| Formula | Space group | Method | Formation enthalpy [eV atom⁻¹] |
|---|---|---|---|
| Ag2AlBSe4 | I-4 | r2SCAN+rVV10 | -0.4 |